* Cd<sub>2</sub>Ru<sub>3</sub>O<sub>8</sub> [#12]: DFT-r2SCAN (remark: doubtful; without LO-TO splitting) ω<sub>max</sub>(Γ) 732 cm^-1
* Zr<sub>5</sub>Pt<sub>4</sub>Au [#123]: r2SCAN+rVV10 formation energy -0.88 eV per atom
* InMnVCl6 [P312]: PBEsol+DMFT maximum PM-phase persistent d-shell moment 4.839 μ_B, max. d-shell μ<sub>inst</sub> 4.855 μ_B
* YCoZn<sub>4</sub> [#216], at 2.5 GPa: PBE0 computed direct band gap 1.210 eV
* C<sub>9</sub>H<sub>8</sub>BrNO [#2]: HSE06+D3(BJ) computed band gap E<sub>g</sub> 3.95 eV
* TaSe2 [P-6m2], +3.6% shear strain between [1-100] and [0001]: rev-vdW-DF2 (remark: doubtful: the cell's symmetry or starting geometry may have kept it from a lower structure) strain energy per atom 1.290 meV atom⁻¹, shearing stress 0.164 GPa
* CdZn3S3Se [Cm], on the lattice of MgZn3S3Se: DFT-PBEsol shear modulus (VRH average) 25.63 GPa, modulus of elasticity (Hill average) 69.23 GPa, Voigt-Reuss-Hill Poisson ratio ν<sub>VRH</sub> 0.350, longitudinal acoustic velocity (polycrystalline average) 4.804 km s⁻¹, transverse elastic wave velocity in the polycrystal 2.306 km s⁻¹
* Ga<sub>2</sub>Al<sub>3</sub>BAs<sub>6</sub> [#8]: GFN1-xTB (tight binding) mean atomic volume 20.9 Å3/atom
* Cr3Ni [Pm-3n], +1% biaxial strain in the (001) plane: AM05 mean atomic volume 11.1 Å3/atom
* Y<sub>4</sub>SiO<sub>8</sub> [#12], at 3 GPa: DFT-r2SCAN (remark: doubtful: two programs disagree under PBEsol) hole eff. mass (directional harmonic avg.) 4.057 m₀
* barium hexafluoronickelate(IV) [#166]: DFT-PBEsol hole eff. mass (directional harmonic avg.) 4.828 m₀
* Hf<sub>11</sub>Ru [#71]: DFT-r2SCAN N(E) within ~0.4 eV of E<sub>F</sub> 0.960 states/eV per atom
* Zr<sub>3</sub>NbAl<sub>2</sub>C<sub>2</sub> [#156]: BEEF-vdW formation energy -0.65 eV per atom
* Bi<sub>2</sub>AsS [#166]: DFT-PBEsol computed band gap E<sub>g</sub> 0.00 eV
* Ba<sub>3</sub>MnBi<sub>2</sub>O<sub>9</sub> [#164]: TM net spin moment 0.21 Bohr magnetons per atom
* PtLi<sub>7</sub> [#225]: SevenNet-l3i5 (machine-learned potential) mean atomic volume 16.2 Å3/atom
* MnAl [Imma], spins ferromagnetic: DFT-HSE06 computed band gap E<sub>g</sub> 0.00 eV
* MgPb<sub>3</sub>SnTe<sub>5</sub> [#166], R3m order with 14% unlike pairs: GAM (remark: doubtful: it includes the strain energy of another functional's geometry) formation energy -0.22 eV per atom
* UCoSb2 [P4/nmm]: DFT-HSE06 (remark: not the ground state) N(E) within ~0.2 eV of E<sub>F</sub> 0.452 states/eV per atom, DOS spin polarization near E<sub>F</sub> -14.94 %, maximum local spin moment 1.791 μ_B
* Pd<sub>2</sub>CuAuZn [#63]: vdW-DF-C09 (remark: doubtful: it includes the strain energy of another functional's geometry) formation energy -0.28 eV per atom
* ScPtCuSn [#216], on the lattice of ScPtCuGa: DFT-HSE06 computed band gap E<sub>g</sub> 0.00 eV
* Sc<sub>2</sub>BiSe [#160]: PET-MAD-S 1.6 (machine-learned potential) formation energy -1.27 eV per atom
* Hg<sub>2</sub>PbS<sub>3</sub> [#164]: DFT-r2SCAN formation energy -0.26 eV per atom
* RhPdAs [#189]: DFT-r2SCAN cell parameter a 6.448 Å, c 3.722 Å, ρ 10.56 g/cc, mean nearest-neighbour distance 2.469 Å, minimum first-shell coordination distance d<sub>min</sub> of As 2.405 Å, longest As bond length in the first coordination shell 2.715 Å